Computed values

With HSE, we obtain for Au on Al's site in wurtzite AlN in P63mc (in its lowest form at each charge) (remark: it may have changed its form; not checked against measurements) a strain-induced shift in formation energy under -2% in-plane biaxial strain on (001), charge state q = 0 of 234 meV.